First-principles data

We ran DFT-r2SCAN on an iodine interstitial (I_{i}) in titanium disilicide (TiSi2) [No. 70] (lowest-energy site, I kicks out Si and occupies its site, I coordinated by 5 Ti and 10 Si, host Si displaced off-lattice) and found that its q_Bader(I) is -0.65 e and its volume of the I atom's Bader basin is 22.3 Å^3.
We ran DFT-r2SCAN on the V_Ta–I complex in tantalum(III) nitride (TaN) [No. 189] (lowest-energy Ta site, I coordinated by 3 N and 1 Ta) and found that its q_Bader(I) is 0.30 e and its volume of the I atom's Bader basin is 20.3 Å^3.